DFT results

With r2SCAN, we obtain for Y2PtGe (yttrium platinum germanide) in P2_1/m, no. 11 a volumetric mass density of 8.09 g cm⁻³, a decomposition energy (negative if stable) of -13 meV atom⁻¹, a crystal binding energy relative to isolated atoms of 5.64 eV/atom and a DOS(E_F) of 0.18 per eV per atom.